DFT results

Task: estimate the PBEsol on r2SCAN geometries result for Sc solute in TiRu (space group No. 221) (element-rich limits at μi = μi(pure element) or where a vacancy formation energy reaches zero, other compounds neglected) (remark: the same calculation in r2SCAN missed its lab check; this route is in doubt).
Answer: equilibrium activation energy of diffusion by Ti vacancies, from its most stable site (Ru-rich) 4.85 eV and equilibrium activation energy of diffusion by Ti vacancies, from its most stable site (Ti-rich) 6.36 eV

Task: estimate the hybrid DFT (HSE06) result for the H_i-v_O associate in monoclinic hafnium(IV) oxide (space group No. 14) (O sublattice position coordinated by 3 Hf atoms, mean separation 2.08 Å, total spin magnetization 1 μB (charge state +2), 0 μB (charge state +1), metastable state of the +2 defect) (remark: one charge is never the lowest (negative U); the pair isn't bound at some charges; such values missed their lab check).
Answer: emission width at 0 K (electron capture at charge +2) 0.54 eV

Task: estimate the r2SCAN+rVV10 result for the band of the umbrella of CH3 bonded to Si (one mode per cell) at the reacting site after the step SiH3CH3(g) → SiH2CH3* + H* (at two bonded surface atoms (bare Ge and bare Ge)) on (110)-oriented silicon with hydrogen surface termination outside the reaction site (1.3 nm² per periodic cell) (remark: the product may have lower forms).
Answer: harmonic wavenumber 1266 cm-1 and harmonic wavenumber with D in place of H 994 cm-1

Q: What does r2SCAN+rVV10 give for m-HfO2 (space group P21/c) with substitutional Y at 6.25% of cation sites and H at 3.12% of anion sites (fully relaxed, single Hf30Y2O62H2 SQS)?
A: The density is 9.792 g/cm³ and the effective polar phonon frequency is 353 cm-1.

Task: estimate the LAK on r2SCAN geometries result for a Ga atom (bonded to 5 O; 2.62 Å from the defect) at interstitial H (charge +1; as a hydroxyl; nearest metals Zn at 2.3 Å, Zn at 2.5 Å, Ga at 2.6 Å, Zn at 2.8 Å and Ga at 2.9 Å) in a-GaZnO (Ga:Zn = 1:2) (remark: such values missed their lab check; a learned potential made the glass; includes a lasting rearrangement of the glass; the sign means little, as η is near 1).
Answer: quadrupole coupling C_Q of ⁷¹Ga 11.1 MHz

Task: estimate the DFT (r2SCAN) result for W_Ru in elemental ruthenium (space group No. 194) (supercell, N_sites = 96).
Answer: Bader charge of W 0.88 e, shortest W-Ru distance 2.66 Å, displacement of W off the lattice site 0.00 Å, coordination number of W 12, relaxation volume 2.4 Å³ and lowest principal value of the elastic dipole tensor 4.7 eV

Task: estimate the DFT (LDA) result for perovskite SrZrO3 with 1 Mg for Zr and 1 O vacancy in 8 formula units (lowest arrangement found, stress-free, space group P1, pseudocubic axes a ≤ b ≤ c, single domain at 0 K and fixed strain) (remark: the same calculation in r2SCAN+rVV10 missed its lab check).
Answer: mean static permittivity 27.8, static permittivity along a 31.4, static permittivity along b 26.1 and static permittivity along c 26.0

Q: What does LC-ωPBE-D3(BJ)/SMD//B3LYP-D4 with no outer waters give for the aqueous conversion of [Fe(C6H12NO4)(H2O)2]²⁺ (distorted octahedral, sextet, ligand bound by 2 alcohol OH, 1 amine N and 1 carboxyl O, protonated at coordinated alcohol O ×2) to [Fe(C6H13NO4)(OH)(H2O)3]²⁺ (octahedral, sextet, ligand bound by 1 alcohol OH and 1 carboxyl O, protonated at alcohol O, amine N and coordinated alcohol O) (balanced by liquid water; ligand, in any protonation state: bicinate) (remark: not checked against measurements)?
A: The standard Gibbs energy change at 25 °C is 26.9 kJ/mol.

Task: estimate the DD-PBE0 result for one H substituting for O in amorphous In-Al-Zn oxide (In:Al:Zn = 3:1:2) (EF = E_CBM, μ referenced to ½O2 and ½H2) (remark: a learned potential made the glass; not checked against measurements).
Answer: standard deviation over sites of the formation energy (charge +1) 0.61 eV

Q: What does DFT (r2SCAN) give for a Zn atom (bonded to 4 O; 3.89 Å from the defect) at an O vacancy with one H 3.1 Å away (charge -1; as H on metal; the missing O was bonded to 3 Ga; the metals nearest to the vacant site are Ga at 1.6 Å, Ga at 2.3 Å, Ga at 2.6 Å, Ga at 3.0 Å and Zn at 3.2 Å) in amorphous In-Ga-Zn oxide (In:Ga:Zn = 1:4:1) (remark: such values missed their lab check; a learned potential made the glass; it may ionize in a larger cell; metals trap two of the electrons, and in HSE06 such forms are almost never as stable as charge +1; includes a lasting rearrangement of the glass)?
A: The quadrupole coupling C_Q of ⁶⁷Zn is 23.4 MHz and the field-gradient asymmetry η is 0.42.

Task: estimate the RPBE on r2SCAN geometries result for vacancy-mediated chromium diffusion in tungsten monocarbide (space group No. 187) (substituting for W, as a complex with a vacant W site) (remark: not checked against measurements; activation energies built on it missed their lab check).
Answer: migration barrier (within the (001) plane) 3.66 eV, upper bound on the migration barrier (in all three dimensions) 4.02 eV and top of the highest hop in which the guest moves (above the lowest guest-vacancy pair) 2.91 eV

Task: estimate the r2SCAN with HSE06 band edges result for Pt_i in calcium difluoride (space group No. 225) (best-case growth conditions for incorporation, μ_Pt = 0 eV with the elemental standard state as zero) (remark: a lower state may be missing; an unsure finite-size correction; not checked against measurements).
Answer: formation energy with Fermi level at valence band top (charge +2) -1.88 eV

Task: estimate the LAK on r2SCAN geometries result for an O atom (bonded to 4 In; 3.37 Å from the defect) at an O vacancy with one H 2.8 Å away (charge -1; as H on metal; the missing O was bonded to 3 In; the metals nearest to the vacant site are In at 1.5 Å, In at 1.9 Å, In at 2.3 Å, In at 2.8 Å and In at 3.4 Å) in a-InZnO (In:Zn = 5:1) (remark: such values missed their lab check; a learned potential made the glass; metals trap two of the electrons, and in HSE06 such forms are almost never as stable as charge +1).
Answer: quadrupole coupling C_Q of ¹⁷O 0.89 MHz

Q: What does DFT (r2SCAN) give for interstitial argon diffusion in cobalt monoaluminide (space group No. 221) (remark: not checked against measurements; run without spin, though r2SCAN would give the crystal moments; the small cell strains the interstitial, raising its energy; the small cell strains the saddle, raising its energy)?
A: The migration barrier for diffusion in three dimensions (without zero-point energy) is 0.27 eV and the migration barrier for diffusion in three dimensions (with zero-point energy) is 0.25 eV.

Task: estimate the rev-vdW-DF2 result for the band of the symmetric Si-C stretch of CH3 bonded to Si (one mode per cell) at the reacting site before the step O-SiMe3* + ZnEt2 → O-ZnEt* + SiMe3Et (earlier: SiMe3(NMe2) binds at O-H and loses NMe2 as HNMe2) on hydroxylated α-Al2O3(0001) surface with 15.3 bridging OH groups per nm² (1.4 nm² per periodic cell) (remark: not checked against measurements).
Answer: infrared intensity (per cell, field normal to the surface) 12 km/mol

Task: estimate the r2SCAN on HSE06 geometries result for B on Ga's site next to a vacancy of Ga in zinc-blende GaAs (space group F-43m) (charge -2, spin 1/2, about Cs symmetry, nucleus: Ga with 4 As at 2.45 to 2.49 Å, 6.1 Å from the atom with the most spin, mean of 2 alike).
Answer: net spin on the atom (in its Voronoi cell) 0.019 electrons